[harmonic transition-state theory on optB88-vdW//rev-vdW-DF2] the reaction Rh(acac)3* → Rh(acac)2* + acac* on Rh(111) precovered with 5.7 CO per nm², 1.57 nm² cell, acac: acetylacetonate (remark: the same calculation in rev-vdW-DF2 missed its lab check on clean surfaces' barriers; the saddle has no imaginary mode on a rigid slab; DFT didn't follow the whole path; may be too fast, as any rise to the separated fragments isn't counted): log10(kf/s⁻¹) at 200 °C = -1.3, log10(kf/s⁻¹) at 300 °C = 1.3, log10(kf/s⁻¹) at 400 °C = 3.1
[harmonic transition-state theory on optB88-vdW//rev-vdW-DF2] the reaction Mo(Cp)* + H* → Mo* + CpH* on Mo(110) (remark: the same calculation in rev-vdW-DF2 missed its lab check on barriers; an adsorbate's ring lies on the surface, and has nearly left its metal; the saddle is only one stage's, and another may be higher; the barrier may be far too high, as the path may not begin at the reactant's lowest pose; DFT didn't follow the whole path): log10(kf/s⁻¹) at 200 °C, per site at unit coverages = 2.5, log10(kf/s⁻¹) at 300 °C, per site at unit coverages = 4.3, log10(kf/s⁻¹) at 400 °C, per site at unit coverages = 5.5
[harmonic transition-state theory on RPBE//rev-vdW-DF2] IrF* + H* -> Ir* + HF* on iridium(100) (remark: the saddle is only one stage's, and another may be higher; DFT didn't follow the whole path): log10(kf/s⁻¹) at 200 °C, per site at unit coverages = -2.4, log10(kf/s⁻¹) at 300 °C, per site at unit coverages = 0.4, log10(kf/s⁻¹) at 400 °C, per site at unit coverages = 2.3, log10 of the reverse rate coefficient in s⁻¹ per surface site at 300 °C, for unit coverages of the reacting species = 10.4
[harmonic transition-state theory on rev-vdW-DF2] CH3CH(CH3)OH* → CH3CH(CH3)O* + H* on Ru(0001) precovered with 1.3 hfac nm⁻², 1.59 nm² cell, hfac: hexafluoroacetylacetonate (remark: this method missed its lab check on clean surfaces' barriers; the barrier may be too high, as the path starts above the reactants' lowest state; may be too fast, as any rise to the separated fragments isn't counted): log10(kf/s⁻¹) at 200 °C = 4.5, log10(kf/s⁻¹) at 300 °C = 6.1, log10(kf/s⁻¹) at 400 °C = 7.2